Computed values

formula & symmetry & case & theory & remark & top zone-centre optical mode [1/cm] \\
\hline
orthorhombic Ge$_8$SiC & Imm2, #44 & - & DFT-PBEsol & without LO-TO splitting & 476 \\
cubic Ti$_3$Ni & Pm-3n, #223 & - & HISS & without LO-TO splitting & 273 \\
MgLaAg2 & R-3m & - & PET-OMAD-S (machine-learned potential) & without LO-TO splitting & 223 \\
cubic TiNi$_2$ & Fd-3m, #227 & +0.8% uniaxial strain along [001] & EAM (force field) & without LO-TO splitting & 403 \\
GeTa2C2Sn & I-4m2 & - & DFT-PBEsol & without LO-TO splitting & 658 \\
orthorhombic Pb$_2$BiInS$_5$ & Cmc2$_1$, #36 & - & DFT (r2SCAN) & without LO-TO splitting & 347 \\
In3AlAs2Sb2 & Cmm2 & -1% uniaxial strain along [010] & SevenNet-l3i5 (machine-learned potential) & without LO-TO splitting & 307 \\
orthorhombic CaPd$_2$AsP$_3$ & Imm2, #44 & - & PET-OMat-S (machine-learned potential) & without LO-TO splitting & 459 \\
Sc2TiInO & P4/mmm & - & SevenNet-0 (machine-learned potential) & doubtful: it relaxed to a cell whose proportions differ from the given one's by over 8%; without LO-TO splitting & 389 \\
tetragonal Ni$_5$PdCu$_2$ & I4/mmm, #139 & - & DFT-PBEsol & without LO-TO splitting & 312 \\
tetragonal K$_2$NbF$_4$ & I4/mmm, #139 & - & DFT-PBEsol & without LO-TO splitting & 514 \\
ScRhPt₂ & No. 123 & uniaxial strain ∥ [100]: -2% & HISS & without LO-TO splitting & 253 \\
rhombohedral Mg$_3$InAlS$_6$ & R3m, #160 & - & PET-OMat-S+D3(BJ) (machine-learned potential) & without LO-TO splitting & 446 \\
CFeMgNi₂ & #123 & - & PET-OMat-S (machine-learned potential) & without LO-TO splitting & 628 \\
hexagonal SnZnSe$_2$ & P6$_3$mc, #186 & - & optB88-vdW & without LO-TO splitting & 234 \\
Sr2TiPbO6 & C2/m & - & HISS & without LO-TO splitting & 806 \\
monoclinic Cs$_2$Cd$_2$SSe$_2$ & C2/m, #12 & +1% biaxial strain in the (100) plane & DFT (r2SCAN) & without LO-TO splitting & 333 \\
Sn2Si2CGe3 & Amm2 & - & hybrid DFT (HSE06) & without LO-TO splitting & 544 \\
stannite Cu$_2$HgGeTe$_4$ & - & - & DFT (r2SCAN) & doubtful: differences from other cells or methods may come from unequal k-meshes, smearings or other settings; without LO-TO splitting & 221 \\
tetragonal HgGaS$_2$ & I4/mcm, #140 & on the lattice of InGaS2 & hybrid DFT (HSE06) & without LO-TO splitting & 354 \\
TiPtAg & I4mm & - & PET-OMat-S (machine-learned potential) & without LO-TO splitting & 230 \\
trigonal TaNbMo$_4$ & P-3m1, #164 & - & PET-OMat-S (machine-learned potential) & without LO-TO splitting & 249 \\
Y2ScInN4 & Cmmm & at 2 GPa & DFT-PBEsol & without LO-TO splitting & 624 \\
trigonal W$_3$MoSe$_2$Te$_6$ & P3m1, #156 & +1.2% uniaxial strain along [1-100] & r²SCAN+rVV10 & without LO-TO splitting & 295 \\